Computed values

1. HfTaCu₂Si₄ [P4mm]: r2SCAN DOS at the Fermi level (SOC included) 0.15 per eV per atom, E_coh with spin-orbit coupling 5.41 eV atom⁻¹
2. Fr₂TaTe₃O₁₂ [R3̄m]: r2SCAN DOS at the Fermi level (SOC included) 0.16 per eV per atom